Calculated properties

N,N'-diisopropyl-N'',N''-dimethylguanidine adsorbed on α-cristobalite SiO2(101) with 4.9 single silanols per nm², coverage 0.61 per nm², reacted: C9H22N3 (with H from the surface, unbound) by rev-vdW-DF2//r2SCAN+rVV10 (remark: the same calculation in r2SCAN+rVV10 missed its lab check; other products may be lower) → reactive adsorption energy from the gas (negative if exothermic) -1.43 eV
SiH2(NEt2)2 adsorbed on bare Si(100), with buckled dimers (p(2×2)), coverage 0.42 per nm², reacted: split into SiC4H12N (on Si) and C4H10N (on Si), 1 Si-N bond opened by rev-vdW-DF2//r2SCAN+rVV10 (remark: the same calculation in r2SCAN+rVV10 missed its lab check; other products may be lower) → reactive adsorption energy from the gas (negative if exothermic) -2.95 eV
GaMe3 adsorbed on bare Ge(100), with buckled dimers (p(2×2)), coverage 0.78 per nm², reacted: split into GaC2H6 (on Ge) and CH3 (on Ge), 1 Ga-C bond opened by ωB97M-V//r2SCAN+rVV10 (remark: the same calculation in r2SCAN+rVV10 missed its lab check; other products may be lower) → reactive adsorption energy from the gas (negative if exothermic) -2.18 eV
EtOH adsorbed on bare monoclinic HfO2(001), coverage 0.95 per nm², reacted: split into C2H5O (on Hf) and H (on O), 1 O-H bond opened by rev-vdW-DF2//r2SCAN+rVV10 (remark: the surface is metastable, as it has a lower form; other products may be lower) → reactive adsorption energy from the gas (negative if exothermic) -2.41 eV
CO adsorption complex on hydroxylated wz-ZnO(10-10) (3.0 terminal OH/nm², 3.0 bridging OH/nm², 3.0 H2O/nm²), coverage 0.75 per nm², reacted: CHO2 (with OH from the surface, on Zn) by rev-vdW-DF2//r2SCAN+rVV10 (remark: not checked against measurements; other products may be lower) → reactive adsorption energy from the gas (negative if exothermic) -0.31 eV
SOCl2 adsorbed on the bare (110) facet of W, coverage 0.88 per nm², reacted: split into S (on W), O (on W) and 2 × Cl (on W), 1 S-O and 2 S-Cl bonds opened by vdW-DF2 (remark: the same calculation in r2SCAN+rVV10 missed its lab check) → reactive adsorption energy from the gas (negative if exothermic) -9.95 eV
BuPO3H2 adsorbed on Mo(110), with half a layer of O in threefold hollows (2×1), coverage 0.55 per nm², reacted: split into C4H10PO3 (on Mo) and H (on O), 1 O-H bond opened by vdW-DF2 (remark: not checked against measurements; other products may be lower) → reactive adsorption energy from the gas (negative if exothermic) -2.11 eV
AlHMe2 adsorbed on bare Ir(111), coverage 0.98 per nm², reacted: split into AlCH3 (on Ir), H (on Ir) and CH3 (on Ir), 1 Al-H and 1 Al-C bonds opened by rev-vdW-DF2 (remark: the same calculation in r2SCAN+rVV10 missed its lab check; counts from the monomer, though the vapour can be largely dimers; other products may be lower) → reactive adsorption energy from the gas (negative if exothermic) -3.51 eV